Simulation summary

Compound & Space group & Theory & Remark & Energy relative to the R-3m structure [meV/atom] \\
\hline
LaY4 & I4/m & WC & doubtful: it includes the strain energy of another functional's geometry & 11.46 \\
MgIn2Se4 & P-42m & LDA & doubtful: it includes the strain energy of another functional's geometry & 17.18 \\